Compound & System & Method & Remark & Result \\
\hline
a 3-atom Ir cluster on bare Si(100), with buckled dimers (p(2×2)) & lowest form found, including any reaction with the surface & PBEsol & the same calculation in r2SCAN+rVV10 missed its lab check; an atom lies within the surface; it reacts with the surface, and a lower structure may well be missing & ΔE per atom relative to bulk metal 0.01 eV; per-atom atomisation energy of the adsorbed cluster into gas-phase atoms, leaving the clean slab 8.36 eV \\
Mo_5 cluster on α-cristobalite SiO$_{2}$(101) (2.4 OSiMe3/nm², 2.4 OH/nm²) & minimum-energy configuration found, non-reacted with the surface & rev-vdW-DF2 & the same calculation in r2SCAN+rVV10 missed its lab check; may include a change of the surface itself; an atom lies within the surface; rests on an intact structure that is metastable against reacting with the surface & ΔE per atom relative to bulk metal 3.16 eV; per-atom atomisation energy of the adsorbed cluster into gas-phase atoms, leaving the clean slab 3.60 eV; fragmentation energy into adsorbed clusters of 3 and 2 atoms 4.44 eV \\
m-HfO$_{2}$($\bar{1}$11)-supported Ta_5 cluster (bare support) & minimum-energy configuration found, non-reacted with the surface & rev-vdW-DF2 & the same calculation in r2SCAN+rVV10 missed its lab check & ΔE per atom relative to bulk metal 2.18 eV; per-atom atomisation energy of the adsorbed cluster into gas-phase atoms, leaving the clean slab 6.08 eV \\